Simulation summary

* 6-atom Ir cluster on TiN(111) terminated by a complete NH layer at the positions of the next N layer, without surface reaction: r2SCAN+rVV10 (remark: this method missed its lab check; a lower flat form between the capping groups may have been missed; a larger cell may hold a lower, longer shape; an idealized termination) energy of the heaped or upright form less the flat-lying form -1.92 eV
* Al_5 cluster on the clean α-Al₂O₃(0001) surface, without surface reaction: rev-vdW-DF2 (remark: the same calculation in r2SCAN+rVV10 missed its lab check; the flat form isn't level) energy of the heaped or upright form less the flat-lying form -0.10 eV
* Ta_2 cluster on α-cristobalite SiO₂(101) with 4.9 single silanols per nm², without surface reaction: HSE06+D3(BJ)//r2SCAN+rVV10 (remark: the same calculation in r2SCAN+rVV10 missed its lab check; may include a change of the surface itself; rests on an intact structure that is metastable against reacting with the surface) energy of the heaped or upright form less the flat-lying form 0.50 eV
* a 3-atom Au cluster on W(110), unreacted with the surface: r2SCAN+rVV10 (remark: this method missed its lab check) energy of the heaped or upright form less the flat-lying form 1.22 eV
* ruthenium cluster (n = 4) on a bare IrO₂(110) substrate, without surface reaction: PBEsol (remark: the same calculation in r2SCAN+rVV10 missed its lab check; the thin slab distorts) energy of the heaped or upright form less the flat-lying form 1.47 eV
* adsorbed W cluster of size n = 5 on Ru(0001), without surface reaction: RPBE (remark: the same calculation in r2SCAN+rVV10 missed its lab check) energy of the heaped or upright form less the flat-lying form 0.75 eV
* a 6-atom Pt cluster on bare MgO(100), unreacted with the surface: HSE06+D3(BJ)//r2SCAN+rVV10 (remark: the same calculation in r2SCAN+rVV10 missed its lab check; the flat form isn't level) energy of the heaped or upright form less the flat-lying form -1.80 eV
* Sb_3/h-BN monolayer, without surface reaction: r2SCAN+rVV10 (remark: this method missed its lab check) energy of the heaped or upright form less the flat-lying form 0.13 eV
* iridium cluster (n = 4) on a bare RuO₂(110) substrate, without surface reaction: RPBE (remark: the same calculation in r2SCAN+rVV10 missed its lab check; the slab's magnetism may be an artefact) energy of the heaped or upright form less the flat-lying form 0.52 eV
* a 5-atom Ag cluster on monolayer WS2, unreacted with the surface: r2SCAN+rVV10 (remark: this method missed its lab check; the program warned about an electronic state; the flat form isn't level) energy of the heaped or upright form less the flat-lying form 0.07 eV
* antimony cluster (n = 4) on a bare GaN(101̄0) substrate, without surface reaction: HSE06+D3(BJ)//r2SCAN+rVV10 (remark: the same calculation in r2SCAN+rVV10 missed its lab check) energy of the heaped or upright form less the flat-lying form 1.10 eV
* supported Fe_6 cluster on bare m-HfO₂(1̄11), without surface reaction: r2SCAN+rVV10 (remark: this method missed its lab check; the flat form isn't level) energy of the heaped or upright form less the flat-lying form -0.42 eV